Calculated properties

PBEsol with Hubbard-I f levels run on Yb3O4Br [#63] finished: theoretical electronic gap Eg in the Hubbard-I treatment, where it is closed or a 4f state defines it = 3.9 eV